[PET-OMat-S (machine-learned potential)] Sc3AlN4 (C2/m): formation enthalpy = -1.72 eV atom⁻¹
[DFT-PBE] WAl₅ (P6₃22), (10-10) surface, 12.8 Å thick film: ⟨d_NN⟩ = 2.695 Å, separation of the film's two opposite outermost atomic planes = 11.44 Å, minimum atomic pair distance r_min = 2.588 Å
[DFT-PBEsol] diplatinum silicide (P31m), neutral Si antisite on the Pt site (Si_Pt) (4-fold site), simulation box of 27 atoms: electronic DOS in a window of about ±0.4 eV centered on the Fermi energy = 0.258 states/eV per atom
[DFT-PBEsol] HfZrO4 (I41/a), (110) surface, 7.1 Å film: E_vac − E_VBM = 5.85 eV